First-principles data

According to PBEsol, CsO6TaTe [P4_122, no. 91] has a magnetic moment of 0.0 Bohr magnetons per atom.

At the r2SCAN+rVV10 level, C3Sc2Y2 [I2_13, no. 199] shows a magnetic moment of 0.0 Bohr magnetons per atom.

At the r2SCAN level, ScTi4N4 [P2/c] shows a magnetic moment of 0.0 Bohr magnetons per atom.

According to HSE06, CuGaI4 [I-4, no. 82] has a magnetic moment of 0.0 Bohr magnetons per atom.

At the r2SCAN level, AlGeMgNdTe2 [R-3m, no. 166] (remark: 4f moments left out) shows a magnetic moment of 0.0 Bohr magnetons per atom.

At the r2SCAN+rVV10 level, D022 Al3V [I4/mmm, no. 139] shows a magnetic moment of 0.0 Bohr magnetons per atom.

According to PBEsol, AsGe3Ni4 [Pm, no. 6] has a magnetic moment of 0.0 Bohr magnetons per atom.

At the optB88-vdW level, CuNb7S16 [P2/c, no. 13] shows a magnetic moment of 0.0 Bohr magnetons per atom.

At the r2SCAN level, AsBe2I [I-42d, no. 122] shows a magnetic moment of 0.0 Bohr magnetons per atom.

At the r2SCAN+rVV10 level, Hg3Mg8TcTe12 [P1, no. 1] shows a magnetic moment of 0.0 Bohr magnetons per atom.

According to r2SCAN, Ag16Cd7Mn2Sn7Te24S6I2 [Cm] has a magnetic moment of 0.0 Bohr magnetons per atom.

According to r2SCAN+rVV10, BeCaF4O4SSr [I-4m2, no. 119] has a magnetic moment of 0.0 Bohr magnetons per atom.

According to HSE06, La2GeSi3 [Imm2] has a magnetic moment of 0.0 Bohr magnetons per atom.

According to r2SCAN+rVV10, Li2YCuI6 [Pmn21] has a magnetic moment of 0.0 Bohr magnetons per atom.

At the r2SCAN level, Ac5F3Sb4 [P-1, no. 2] shows a magnetic moment of 0.0 Bohr magnetons per atom.

At the PBEsol level, AgGa2Ti7 [P4/mmm, no. 123] shows a magnetic moment of 0.0 Bohr magnetons per atom.

At the r2SCAN level, In2Ni3Sb [Cmcm, no. 63] shows a magnetic moment of 0.0 Bohr magnetons per atom.

At the r2SCAN level, CoNi9 [P2_1, no. 4] shows a magnetic moment of 0.8 Bohr magnetons per atom. When Co0.1Ni0.9 (alloy, fcc, Fm-3m) is measured, the saturation moment per atom is 0.712 μB (298 K).

According to r2SCAN, CaYPd6 [Fm-3m] has a magnetic moment of 0.0 Bohr magnetons per atom.

According to r2SCAN, Ti2RuO6 [Cmmm] has a magnetic moment of 0.0 Bohr magnetons per atom.

According to r2SCAN+U, Cr2O5Ti [Cmcm, no. 63] has a magnetic moment of 0.8 Bohr magnetons per atom.

At the r2SCAN level, Ba7In4HfTa4O24 [R3m] shows a magnetic moment of 0.0 Bohr magnetons per atom.

According to r2SCAN+rVV10, K2Hf6P3Te6 [P-31m] has a magnetic moment of 0.0 Bohr magnetons per atom.

At the r2SCAN+rVV10 level, MgC2 [P42/mnm] shows a magnetic moment of 0.0 Bohr magnetons per atom.

At the r2SCAN+rVV10 level, BrClNTa [C2/m, no. 12] shows a magnetic moment of 0.0 Bohr magnetons per atom.

According to r2SCAN, MgPd4 [Cmmm] has a magnetic moment of 0.0 Bohr magnetons per atom.

According to r2SCAN+rVV10, Br3SbY [P-3, no. 147] has a magnetic moment of 0.0 Bohr magnetons per atom.

At the r2SCAN+rVV10 level, CsKSi2 [I4_1/acd, no. 142] shows a magnetic moment of 0.0 Bohr magnetons per atom.

According to r2SCAN, Ru2ScV [Fm-3m, no. 225] has a magnetic moment of 0.0 Bohr magnetons per atom.

According to r2SCAN, Al4C5Ta2 [R-3m, no. 166] has a magnetic moment of 0.0 Bohr magnetons per atom.

At the r2SCAN level, C2LaN4Na [I422, no. 97] shows a magnetic moment of 0.0 Bohr magnetons per atom.

At the r2SCAN+rVV10 level, Si2Y [P6/mmm, no. 191] shows a magnetic moment of 0.0 Bohr magnetons per atom.